Simulation summary

rev-vdW-DF2 run on the reaction Al(N(CH3)2)2(dmap)* → Al(N(CH3)2)2* + dmap* on Al/Cu-terminated η2-CuAl(001) (axes b < c < a), dmap: 1-dimethylamino-2-propoxide (remark: the barrier may be too low, as DFT didn't follow the whole path) finished: length of the breaking Al-O bond in the transition state = 3.12 Å, magnitude of the imaginary frequency at the transition state in the rigid-slab approximation = 25 cm⁻¹, net Bader charge on the adsorbate in the activated complex = -0.69 e, ΔZPE‡ (forward) = -0.07 eV